Simulation summary

* CaSr4Se3S2 [Cm]: DFT-HSE06 calculated smallest valence-to-conduction band gap at the same k-point 3.556 eV
* SrNiH6 [R-3m]: DFT-PBEsol Debye temperature from elastic constants 429.7 K
* Co2HfSi2 [#139], strained +3.6% in shear between [100] and [001]: MACE-MPA-0 (machine-learned potential) strain energy 5.704 meV per atom, stress in shear 3.750 GPa
* LiRuF6 [#148]: DFT-HSE06 calculated band gap 3.6 eV